Simulation summary

formula  symmetry  system  functional  remark  result  measured
Mn<sub>2</sub>S<sub>3</sub>  R-3c, No. 167  -  PBEsol  -  V/N 14.5 Å³/atom  -
NbRu<sub>3</sub>O<sub>8</sub>  C2/m, No. 12  -1% biaxial strain in the (001) plane  PBEsol  -  electronic density of states near the Fermi level (within about 0.4 eV) 0.710 states/eV per atom; strain energy per atom 1.571 meV per atom; average in-plane stress (tensile positive) -1.856 GPa  -
Cs2Na3Br5  C2/m  -  r2SCAN  -  effective mass of electrons 0.37 m₀  -
Pd<sub>4</sub>NiCuGa<sub>2</sub>  P4/mmm, No. 123  -  HSE06  without LO-TO splitting  highest optical phonon frequency at Γ 232 1/cm  -
AgNiAl<sub>2</sub>  Pmma, No. 51  -  r2SCAN  -  V/N 14.2 Å³/atom  -
Mo<sub>4</sub>Cr<sub>3</sub>WMn<sub>4</sub>Mg<sub>4</sub>  P-43m, No. 215  -  TM  doubtful: it includes the strain energy of another functional's geometry  formation energy per atom 0.34 eV/atom  -
HfTa<sub>2</sub>CrC<sub>4</sub>  C2/m, No. 12  -  r2SCAN+rVV10  -  electronic density of states near the Fermi level (within about 0.2 eV) 0.171 states/eV per atom; spin polarisation of the electronic states near the Fermi level -44.81 %; maximum spin magnetic moment on a single atom 2.400 μ_B  -
La<sub>2</sub>Lu<sub>2</sub>SiGeO  Cmmm, No. 65  -  PBEsol  -  V/N 22.4 Å³/atom  -
Sn2CdO3  Pmn21  -  rev-vdW-DF2  -  m<sub>h</sub>* (harmonic average over directions) 0.491 m₀  -
WO<sub>3</sub>  P4/nmm, No. 129  -  vdW-DF3-opt2  doubtful  effective mass of electrons 0.25 m₀  WO3 (P21/c): electron mass 0.9 m_e (298 K, approximate value)
Mo<sub>3</sub>S<sub>3</sub>Se<sub>2</sub>Te  P3m1, No. 156  -  rev-vdW-DF2  -  formation energy per atom -0.75 eV/atom  -
RaAgSF  P4/nmm, No. 129  +3% uniaxial strain along [001]  WC  -  effective mass of electrons 0.25 m₀  -
Hf<sub>3</sub>Zn<sub>5</sub>  Pmmm, No. 47  -  SevenNet-l3i5 (machine-learned potential)  -  isotropic shear modulus μ (Hill approximation) 26.03 GPa; E<sub>VRH</sub> 72.04 GPa; ν<sub>H</sub> 0.384; polycrystalline longitudinal sound velocity 3.675 km s⁻¹; polycrystalline shear wave velocity 1.597 km s⁻¹; θ<sub>D</sub> from the mean sound velocity 206.7 K  -
Ag<sub>2</sub>CoAl<sub>3</sub>  P4/mmm, No. 123  -  MACE-MPA-0 (machine-learned potential)  -  second-order elastic constant C<sub>44</sub> 34.08 GPa; ν<sub>H</sub> 0.346; polycrystalline longitudinal sound velocity 4.842 km s⁻¹; polycrystalline shear wave velocity 2.347 km s⁻¹; θ<sub>D</sub> from the mean sound velocity 320.3 K  -
Zr<sub>3</sub>Co<sub>2</sub>Ga<sub>3</sub>  P-62m, No. 189  +2.25% shear strain between [1-100] and [0001]  PBEsol+DMFT  -  largest long-lived d-shell local moment in the paramagnetic state 0.127 μ_B; max. d-shell μ<sub>inst</sub> 1.430 μ_B; m*/m<sub>band</sub> 1.146  -
Zn<sub>3</sub>HgS<sub>3</sub>Se  Amm2, No. 38  -  PBEsol  doubtful  average electronic part of the relative permittivity 7.555; direction-averaged n(0) 2.749  -
HfCrPd6  P4/mmm  -  PBEsol+DMFT  -  largest long-lived d-shell local moment in the paramagnetic state 4.100 μ_B; max. d-shell μ<sub>inst</sub> 4.231 μ_B  -
NiTaF6  Fm-3m  on the lattice of PdTaF6  r2SCAN+rVV10  -  electronic density of states near the Fermi level (within about 0.2 eV) 1.590 states/eV per atom; spin polarisation of the electronic states near the Fermi level -77.72 %; maximum spin magnetic moment on a single atom 1.110 μ_B  -
Pd<sub>8</sub>TeS  P-4, No. 81  -  r2SCAN  -  cell parameter a 5.293 Å; c-axis length 5.721 Å; density 10.48 g/cm³; average nearest-neighbor distance 2.429 Å; shortest center-to-vertex distance in the Pd coordination polyhedron 2.398 Å; maximum first-shell bond length around palladium 2.568 Å  -
ScPO<sub>4</sub>  P6<sub>2</sub>22, No. 180  on the lattice of AlPO4  HSE06  -  average nearest-neighbor distance 1.538 Å; Sc-site bond length averaged over the 4 nearest neighbours 1.829 Å  -
TiPtGeSi  Pmn2<sub>1</sub>, No. 31  -  PBEsol  -  V/N 15.1 Å³/atom  -
W<sub>10</sub>O<sub>29</sub>  P2/m, No. 10  -  mBEEF  -  theoretical band-gap energy 0.00 eV  -
Mg<sub>3</sub>HgAu<sub>2</sub>  P4/mmm, No. 123  -  PBEsol  -  V/N 18.2 Å³/atom  -
CdZnSnO<sub>4</sub>  Pmma, No. 51  -3% uniaxial strain along [001], other dimensions held  PBEsol  -  uniaxial stress (+ tensile, − compressive) -6.274 GPa  -
4Hb-TaS<sub>2</sub>  -  -  r2SCAN  -  electronic density of states near the Fermi level (within about 0.4 eV) 0.505 states/eV per atom  -
Sr<sub>3</sub>CaAu<sub>6</sub>Ag<sub>2</sub>  F222, No. 22  at 0.5 GPa  r2SCAN  -  maximum first-shell bond length around calcium 3.334 Å; relative change in volume ΔV/V<sub>0</sub> -0.957 %  -
Y<sub>2</sub>Mn<sub>3</sub>CoSi<sub>4</sub>  P-4m2, No. 115  -  PBEsol  -  V/N 14.9 Å³/atom  -
NbCuCo  P63/mmc  -  PBEsol  -  formation energy per atom -0.05 eV/atom  -
montroydite (HgO)  -  -  rev-vdW-DF2  -  theoretical smallest direct gap 1.405 eV  -
HfTeSe<sub>4</sub>  P2/m, No. 10  -  r2SCAN+rVV10  doubtful  m<sub>h</sub>* (harmonic average over directions) 0.283 m₀  -
NiHgC<sub>6</sub>N<sub>6</sub>  Fm-3m, No. 225  -  SG4  -  m<sub>h</sub>* (harmonic average over directions) 1.112 m₀; isotropic shear modulus μ (Hill approximation) 5.96 GPa; E<sub>VRH</sub> 17.16 GPa; second-order elastic constant C<sub>11</sub> 61.04 GPa; second-order elastic constant C<sub>12</sub> 40.81 GPa  -
MoRuGe  P-6m2, No. 187  -  OFR2  -  V/N 14.4 Å³/atom  -